DFT results

We ran hybrid DFT (HSE06) on Cl on O's site in amorphous InGaZnO4 of low density (5.53 g/cm³) (at an O site originally bonded to Ga at 1.87 Å, In at 2.11 Å, In at 2.24 Å, In at 2.42 Å) (remark: a learned potential made the glass; not checked against measurements; one site in one model; includes a lasting rearrangement of the glass) and found that its reaction energy of filling the O vacancy (negative if favourable) (from ½Cl2, charge 0 when empty and +1 when filled, Fermi level at the conduction band minimum) is -0.94 eV and its reaction energy of filling the O vacancy (negative if favourable) (from ½Cl2, charge +2 when empty and +1 when filled, Fermi level at the conduction band minimum) is -1.06 eV.